Simulation summary

| Crystal | System | Theory | Remark | Result |
|---|---|---|---|---|
| Si(001)-2×1 surface without adsorbates | band of the antisymmetric Si-H stretch of SiH2 bonded to Cl and Ge (one mode per cell) at the reacting site after the step SiH3Cl(g) → SiH2Cl* + H* (at neighbouring atoms of two dimers in one row (bare Si and bare Ge)), simulation cell of 2.4 nm² | rev-vdW-DF2 | the product may have lower forms | mean length of the stretching bonds 1.494 Å |
| amorphous SiO<sub>2</sub> surface carrying 4.1 × 10¹⁴ OH/cm² | band of the antisymmetric C-H stretch of CH2 bonded to two C (mixed with the antisymmetric C-H stretch of CH2 bonded to C and Si; antisymmetric C-H stretch of CH3 bonded to C; one mode per cell) at the reacting site after the step O-H* + O-Si(nPr)Cl2* → (O)2Si(nPr)Cl* + HCl (earlier: Si(nPr)Cl3 binds at O-H and loses Cl as HCl), simulation cell of 1.5 nm² | PBEsol | one small patch, and a learned potential made the glass; the product may have lower forms | mean length of the stretching bonds 1.106 Å |
| amorphous InGaZnO<sub>4</sub> surface carrying 6.9 × 10¹⁴ OH/cm² | band of the O-H stretch of hydrogen-bonded OH bonded to Ga and In (one mode per cell) at the reacting site before the step O-ZrCl3* + H2O → O-ZrCl2(OH)* + HCl (earlier: ZrCl4 binds at O-H and loses Cl as HCl), simulation cell of 1.2 nm² | rev-vdW-DF2 | one small patch, and a learned potential made the glass; other bonds also changed, which the equation doesn't show | mean length of the stretching bonds 0.996 Å |
| β-Si<sub>3</sub>N<sub>4</sub>(0001) with 6.0 NH<sub>2</sub>/nm² and 6.0 NH/nm² | band of the antisymmetric N-H stretch of weakly hydrogen-bonded NH2 bonded to Si (one mode per cell) at the reacting site before the step N-HfCl(NH2)2* + NH3 → N-Hf(NH2)3* + HCl (earlier: HfCl4 binds at N-H and loses Cl as HCl, then NH3 replaces the grafted group's Cl with NH2, releasing HCl (twice)), simulation cell of 1.5 nm² | rev-vdW-DF2 | - | mean length of the stretching bonds 1.021 Å |
| bare Ir(111) | band of the symmetric C-H stretch of CH3 bonded to N (5 modes per cell) at the reacting site after the step Hf(NMe2)4 → Hf(NMe2)3* + NMe2*, 1.0 nm² cell | rev-vdW-DF2 | the product may have lower forms | mean length of the stretching bonds 1.111 Å |
| clean Mo(110) | band of the Si-F stretch of F bonded to Si (one mode per cell) at the reacting site before the step F* + SiF3* → SiF4 (earlier: SiF4 dissociates at its bond to F), simulation cell of 1.1 nm² | r2SCAN+rVV10 | - | mean length of the stretching bonds 1.587 Å; Cartesian force constant between the bond's two atoms (along the bond) 31.1 eV/Å² |
| zinc-blende ZnS(110), with one H2S for each top Zn, a third of them split into SH and H | band of the Si-S stretch of SH bonded to Si and Zn (one mode per cell) at the reacting site after the step S-H* + SiMe3(NMe2) → S-SiMe3* + HNMe2, 1.2 nm² cell | PBEsol | the product may have lower forms | mean length of the stretching bonds 2.216 Å |
| H-saturated Ge(100)-2×1 (two H per dimer, one on each Ge) | band of the antisymmetric C-H stretch of CH3 bonded to C (2 modes per cell) at the reacting site after the step Ge-H* + Hf(NEtMe)4 → Ge-NEtMe* + HfH(NEtMe)3, simulation cell of 1.3 nm² | rev-vdW-DF2 | the product may have lower forms | mean length of the stretching bonds 1.102 Å |
| hydroxylated m-HfO<sub>2</sub>(-111) surface (OH coverage: 2.3 nm⁻² terminal, 2.3 nm⁻² bridging) | band of the Hf-O stretch of OH bonded to two Hf (mixed with the bend of OH bonded to two Hf; 2 modes per cell) at the reacting site after the step O-H* + TaCl5 → O-TaCl4* + HCl, simulation cell of 1.3 nm² | r2SCAN+rVV10 | the product may have lower forms | mean length of the stretching bonds 2.096 Å; Cartesian force constant between the bond's two atoms (along the bond) 7.3 eV/Å² |
| clean Ru(0001) | band of the antisymmetric C-H stretch of CH3 bonded to C (3 modes per cell) at the reacting site after the step AlMe2(OiPr) → AlMe(OiPr)* + Me*, simulation cell of 1.0 nm² | r2SCAN+rVV10 | the product may have lower forms | mean length of the stretching bonds 1.093 Å; Cartesian force constant between the bond's two atoms (along the bond) 29.9 eV/Å² |
| hydroxyl-covered (0001) face of alpha-Al<sub>2</sub>O<sub>3</sub> with 15.3 bridged OH groups/nm² | band of the Al-O stretch of OH bonded to two Al and Zn (one mode per cell) at the reacting site after the step O-SiMe3* + ZnEt2 → O-ZnEt* + SiMe3Et (earlier: SiMe3(NMe2) binds at O-H and loses NMe2 as HNMe2), simulation cell of 1.4 nm² | PBEsol | another conformer than in r2SCAN+rVV10; the product may have lower forms | mean length of the stretching bonds 1.829 Å |
| bare Si<sub>0.5</sub>Ge<sub>0.5</sub>(001)-2×1 | band of the symmetric B-H stretch of BH2 bonded to Si (one mode per cell) at the reacting site after the step BH3(g) → BH2* + H* (at the two atoms of one dimer (bare Si and bare Si)), simulation cell of 2.5 nm² | r2SCAN+rVV10 | the product may have lower forms | mean length of the stretching bonds 1.194 Å; Cartesian force constant between the bond's two atoms (along the bond) 22.1 eV/Å² |